Calculated properties

Compound & Space group & Method & Result \\
\hline
La₂Co₄Ge₃Sb & P4mm & r2SCAN & worst-axis ρ_0λ 26.0 ×10⁻¹⁶ Ω m² \\
La₂Cu₂As₃O & P2₁/m & r2SCAN & worst-axis ρ_0λ 206 ×10⁻¹⁶ Ω m² \\
Sr₂Pd₆GeBi & C2/m & r2SCAN & worst-axis ρ_0λ 43.0 ×10⁻¹⁶ Ω m² \\
Mg₂Ir₅SiB₂ & P4/mbm & r2SCAN & worst-axis ρ_0λ 38.1 ×10⁻¹⁶ Ω m² \\
CaIn₃Sn₂ & Cmmm & r2SCAN & worst-axis ρ_0λ 13.6 ×10⁻¹⁶ Ω m² \\
CaLa4Zn5 & P4/mmm & r2SCAN & worst-axis ρ_0λ 24.7 ×10⁻¹⁶ Ω m²; transport spin polarization 0.0 % \\
IrAu2Zn8 & Immm & r2SCAN & worst-axis ρ_0λ 24.6 ×10⁻¹⁶ Ω m² \\
Ca₂YMg₆ & P6/mmm & r2SCAN & worst-axis ρ_0λ 18.3 ×10⁻¹⁶ Ω m² \\